Computed values

compound, space group, method, remark, formation energy referenced to the Pmmm phases of In9GaSn2 and In9GaPb2 [meV atom⁻¹]
intermetallic In9GaSnPb, Pmm2, r2SCAN meta-GGA, doubtful: it includes the strain energy of another functional's geometry, 2.088